Computed values

isolated Mn adatom at the B-type step (triangular microfacet) on Au(111); transition-state theory on r²SCAN+rVV10 (remark: this method missed its lab check on barriers; the adatom is metastable, as it's lower once it enters or rearranges the surface; the prefactor is assumed, and may be tenfold off; only a scale, as the barrier is under 3 kT); rate per path of descending the step by exchange (25 °C) 8e+11 s⁻¹; rate per path of descending the step by exchange (100 °C) 9.9e+11 s⁻¹; rate per path of descending the step by exchange (250 °C) 1.3e+12 s⁻¹; rate per path of descending the step by exchange (400 °C) 1.4e+12 s⁻¹
a single Co adatom at a B step (with a triangular microfacet) of Ag(111); transition-state theory on r²SCAN+rVV10 (remark: this method missed its lab check on barriers; the prefactor is assumed, and may be tenfold off; only a scale, as the barrier is under 3 kT); rate per path of descending the step by exchange (100 °C) 1.4e+11 s⁻¹; rate per path of descending the step by exchange (250 °C) 3.1e+11 s⁻¹; rate per path of descending the step by exchange (400 °C) 4.8e+11 s⁻¹